DFT results

Si vacancy near the relaxed Si<sub>0.25</sub>Ge<sub>0.75</sub>(001)/SiO<sub>2</sub> interface, 1.0 Å into the Si0.25Ge0.75 from interface 1, at a site bonded to 1 Ge + 1 O + 2 Si | HISS (remark: one site in one model; shallow levels aren't counted; a nearby site is lower; a lower state of another sort isn't counted; includes a wider rearrangement of the stack; its rebonding leaves an atom further out short of a bond) | charge state with minimum formation energy at the Si<sub>0.25</sub>Ge<sub>0.75</sub> VBM 0.00 e | stable charge state at the CBM of Si<sub>0.25</sub>Ge<sub>0.75</sub> -2 e